First-principles data

| compound | space group | case | functional | remark | result |
|---|---|---|---|---|---|
| zinc-blende Sn₀.₅Ge₀.₅ | - | - | GGA-PBEsol | doubtful | density of states within about 0.2 eV of the Fermi level 0.048 states/eV per atom |
| trigonal InHgB₂C₂ | P3̄m1, no. 164 | - | DFT-LDA | - | density of states within about 0.2 eV of the Fermi level 0.335 states/eV per atom |
| cubic NiSi₂ | Fm3̄m, no. 225 | under uniaxial strain of -3% in the [001] direction, other dimensions fixed | r²SCAN | - | density of states within about 0.2 eV of the Fermi level 0.260 states/eV per atom; mean Fermi velocity 6.478 10⁵ m/s; energy relative to the unstrained cell 8.285 meV/atom; uniaxial stress, positive in tension -6.970 GPa |
| rhombohedral Li₄Au₂GaPb | R3m, no. 160 | - | r²SCAN | - | density of states within about 0.2 eV of the Fermi level 0.278 states/eV per atom |
| trigonal Co₂ZrSi₆ | P3̄m1, no. 164 | - | GGA-PBEsol | - | density of states within about 0.2 eV of the Fermi level 0.299 states/eV per atom |
| NbS2 | P-3m1 | - | PBE+D3(BJ) | - | density of states within about 0.2 eV of the Fermi level 0.541 states/eV per atom; mean Fermi velocity 4.849 10⁵ m/s; shear modulus (Hill average) 41.67 GPa; Young's modulus (Hill average) 99.02 GPa; elastic constant C11 175.5 GPa; elastic constant C12 33.13 GPa |
| trigonal TaSbCl | P3m1, no. 156 | pressure: 8 GPa | rev-vdW-DF2 | - | density of states within about 0.2 eV of the Fermi level 0.431 states/eV per atom; mean Fermi velocity 5.525 10⁵ m/s |
| LaNiLi | P-62m | -3.6% uniaxial strain along [0001] | GGA-PBEsol | - | density of states within about 0.2 eV of the Fermi level 0.639 states/eV per atom |